Interstitial magnesium (Mg_i) in Hf3ZrO8 [P-1, triclinic] was studied in r2SCAN, against HSE06's band edges, where its depth of the defect's deepest level from the nearer band edge equals 0.92 eV.

Within r2SCAN meta-GGA, Mg2Mn2Nb2O9 [P-3c1, trigonal] is found to have a density of 4.85 g cm⁻³, an energy above the convex hull of competing phases of -3 meV/atom and an E_coh per atom of 5.94 eV per atom.

MgAu5Ga [P4/mmm] was studied in r2SCAN meta-GGA, where its atomic volume equals 17.9 Å³/atom.

Within r2SCAN meta-GGA, Rh2InGa [P4/mmm] is found to have a density of 10.81 g cm⁻³, an energy above the convex hull of competing phases of 9 meV/atom, an E_coh per atom of 4.65 eV per atom and a density of states at the Fermi level of 0.30 per eV per atom.

C on P's site in β-CdP2 [P43212] was studied in the study of a defect (r2SCAN, against HSE06's band edges), where its E_f(defect) at EF = (EV + EC)/2 for the most favorable chemical potentials equals 2.13 eV.

Within r2SCAN meta-GGA, RbAs [P212121] is found to have a B0 of 16 GPa.

Ta5Sn4 [I4/m, tetragonal] was studied in r2SCAN meta-GGA, where its atomic volume equals 20.7 Å³/atom.

KSbO3-type Bi3Ru3O11(111) was studied in r2SCAN meta-GGA, where its workfunction equals 5.21 eV.